niningerite (MgS), (001) surface plane, film thickness 10.4 Å; PBEsol; surface energy 0.49 J/m²
intermetallic NbW2Mo2(010) slab [No. 69], film thickness 9.0 Å; PBE (remark: doubtful: it includes the strain energy of another functional's geometry); surface energy 2.85 J/m²